We ran r²SCAN on Ra3Ga (P6_3/m) and found that its shear modulus of elasticity is 7 GPa and its Young's modulus of elasticity is 18 GPa.